Computed values

## gaseous NbCl3, name: niobium trichloride
CCSD(T)//ωB97X-D3(BJ) results
remark: not checked against measurements
vertical ionization energy: 8.18 eV
adiabatic IE: 7.98 eV
vertical electron affinity: 1.79 eV
adiabatic EA: 2.12 eV
vertical photodetachment energy of the anion: 2.41 eV

## gaseous BF3(NH3), name: amminetrifluoroboron
CCSD(T)//ωB97X-D3(BJ) results
remark: not checked against measurements
vertical ionization energy: 13.70 eV
adiabatic ionisation energy (cation relaxes to weakly associated fragments): 10.63 eV

## gaseous Ti(OEt)4, name: tetraethoxotitanium
ωB97M-V//ωB97X-D3(BJ) results
remark: not checked against measurements
vertical ionization energy: 9.52 eV
adiabatic IE: 8.59 eV
adiabatic EA: 0.57 eV
vertical photodetachment energy of the anion: 1.39 eV

## gaseous Si(OH)(OEt), name: ethoxo(hydroxo)silicon
PBE0-D3(BJ)//ωB97X-D3(BJ) results
remark: not checked against measurements
vertical ionization energy: 9.15 eV
adiabatic IE: 8.50 eV

## gaseous Te(tBu)F, name: (tert-butyl)fluorotellurium
r²SCAN-D4//ωB97X-D3(BJ) results
remark: not checked against measurements
vertical ionization energy: 8.00 eV
adiabatic IE: 7.92 eV
vertical electron affinity: 0.35 eV
adiabatic EA: 1.14 eV
vertical photodetachment energy of the anion: 1.98 eV

## gaseous Se(iPr)2, name: diisopropylselenium
ωB97M-V//ωB97X-D3(BJ) results
vertical ionization energy: 7.92 eV

## gaseous AlH2, name: aluminium dihydride
B2GP-PLYP-D3(BJ)//ωB97X-D3(BJ) results
remark: not checked against measurements
vertical ionization energy: 7.87 eV
vertical electron affinity: 0.60 eV
adiabatic EA: 0.93 eV
vertical photodetachment energy of the anion: 1.23 eV

## gaseous TaF5(py), name: pentafluoro(pyridine)tantalum
PBE0-D3(BJ)//ωB97X-D3(BJ) results
remark: not checked against measurements
vertical ionization energy: 10.69 eV
adiabatic IE: 10.26 eV
vertical electron affinity: 0.89 eV
adiabatic EA: 1.42 eV
vertical photodetachment energy of the anion: 1.96 eV